With HSE06, we obtain for monoclinic Bi<sub>4</sub>Ti<sub>3</sub>O<sub>12</sub> a largest eigenvalue of the HSE06 κ<sub>l</sub> tensor at room temperature of 1.43 W/m·K.